rVV10 predicts that CH2N4 (space group P1) (at 6 GPa) has a lowest optical phonon at the zone centre (negative if imaginary) of 149.1 cm⁻¹.

DFT (PBEsol) predicts that CsRbOsO2F4 (space group Cm) (+3% biaxial strain in the (001) plane) has an energy relative to the unstrained cell of 4.636 meV/atom and a mean in-plane stress, positive in tension of 1.364 GPa.

DFT (PBEsol) gives CsGaH<sub>2</sub> (space group #63) a hole mass (harmonic mean over directions) of 0.238 m_e, a shear modulus (Hill average) of 7.27 GPa, a Young's modulus (Hill average) of 19.37 GPa, a Poisson's ratio (Hill average) of 0.332 and a longitudinal speed of sound in a polycrystal of 2.700 km/s.

DFT (r2SCAN) gives ordered Ta<sub>0.25</sub>Nb<sub>0.75</sub>Pd (space group #139) a density of 11.42 g/cm³, a mean distance to the nearest neighbour of 2.799 Å, a lattice constant a of 5.598 Å, a lattice constant c of 8.214 Å, a mean distance from Nb to its 12 nearest neighbours of 2.834 Å and a mean distance from Ta to its 12 nearest neighbours of 2.834 Å.

PET-OMAD-S (machine-learned potential) predicts that YAgAl (space group #187) has a shear modulus (Hill average) of 39.63 GPa, a Young's modulus (Hill average) of 100.8 GPa, an elastic constant C11 of 146.8 GPa, an elastic constant C12 of 55.90 GPa, an elastic constant C13 of 45.61 GPa and an elastic constant C33 of 94.03 GPa.

MACE-MPA-0 (machine-learned potential) predicts that TiCoPtGa (space group #119) (at p = 2 GPa) has a volume of 14 Å³ per atom.

DFT (PBEsol) predicts that L12 Fe<sub>3</sub>Ga (+4.5% shear, axes [001] and [110]) (remark: without LO-TO splitting) has a highest zone-center phonon of 309 cm⁻¹.

HSE06+BSE gives ordered CsBa<sub>0.5</sub>Sr<sub>0.5</sub>F<sub>3</sub> (space group #225) a binding energy of the lowest direct exciton of 1.128 eV, an energy of the lowest bright exciton of 6.630 eV and a refractive index at 589 nm with excitons of 1.535.

DFT (PBEsol) gives ZrTi<sub>2</sub>Pt<sub>3</sub>Si<sub>3</sub> (space group #156) a lowest optical phonon at the zone centre (negative if imaginary) of 74.44 cm⁻¹, a mean electronic relative permittivity of 17.55 and a long-wavelength refractive index (mean over directions) of 4.189.

DFT (r2SCAN) gives Sc<sub>2</sub>NiSb (space group #38) a lowest optical phonon at the zone centre (negative if imaginary) of 92.61 cm⁻¹.

Experiment gives unstrained AlN (hexagonal, P63mc) a band gap of 6.0 eV. DFT (r2SCAN) gives wurtzite aluminum nitride ([0001] axis strained uniaxially by +0.5%) a calculated band gap of 4.9 eV.

SevenNet-0 (machine-learned potential) predicts that Pt<sub>6</sub>InSi (space group #123) has a bulk modulus of 225 GPa.

SG4 gives In<sub>2</sub>GeTe (space group #122) (+1.6% biaxial strain parallel to (001), zero out-of-plane strain) a lowest optical phonon at the zone centre (negative if imaginary) of 37.18 cm⁻¹.

SCAN predicts that Po3Se2S4 (space group P1) has a calculated band gap of 0.9 eV.

HISS gives Mg<sub>3</sub>Ca (space group #225) (using the Mg<sub>3</sub>La cell parameters) a calculated band gap of 0.0 eV.

r²SCAN+SOC predicts that Cd<sub>3</sub>PbSTe<sub>3</sub> (space group #156) has a formation energy of -0.5 eV per atom.

Measurements on unstrained ZnSe (wurtzite, P63mc) find a band gap of 2.8 eV (0 K, direct). r²SCANh predicts that wurtzite ZnSe (space group P63mc) (+5.4% shear strain between [11-20] and [1-100]) has a calculated band gap of 2.4 eV.

r²SCAN+D3(BJ) gives SrBePH (space group #156) a calculated band gap of 1.8 eV.

SevenNet-l3i5 (machine-learned potential) predicts that BaCu2Si (space group Pmmn) has a shear modulus (Hill average) of 19.84 GPa, a Young's modulus (Hill average) of 52.90 GPa, a Poisson's ratio (Hill average) of 0.333, a longitudinal speed of sound in a polycrystal of 3.737 km/s, a transverse speed of sound in a polycrystal of 1.868 km/s and an elastic Debye temperature of 224.8 K.

DFT (PBEsol) gives CuAl<sub>4</sub> (space group #166) (using the AgAl<sub>4</sub> cell parameters) a density of states within about 0.2 eV of the Fermi level of 0.411 states/eV per atom, a Drude plasma energy (mean over directions) of 8.958 eV, a Drude plasma energy (in the basal plane) of 9.260 eV, a Drude plasma energy (along c) of 8.322 eV, a resistivity times mean free path, ρλ (mean over directions) of 7.388 10⁻¹⁶ Ω m² and a resistivity times mean free path, ρλ (in the basal plane) of 6.900 10⁻¹⁶ Ω m².

PET-OMAD-S (machine-learned potential) predicts that TiSiC<sub>2</sub> (space group #160) has a lowest optical phonon at the zone centre (negative if imaginary) of 159.0 cm⁻¹.

MACE-MPA-0+D3(BJ) (machine-learned potential) gives VS<sub>2</sub>IBr (space group #2) (remark: doubtful: it relaxed to a cell whose proportions differ from the given one's by over 8%) a volume of 24 Å³ per atom.

AM05 gives mazorite (Ba<sub>3</sub>P<sub>2</sub>O<sub>8</sub>) (+4.5% shear, axes [1-100] and [11-20]) an energy relative to the unstrained cell of 3.275 meV/atom and a shear stress of 1.629 GPa.

PET-MAD-S 1.6 (machine-learned potential) gives La2PtAl3 (space group R-3m) (at 0.5 GPa) a lowest optical phonon at the zone centre (negative if imaginary) of 75.14 cm⁻¹.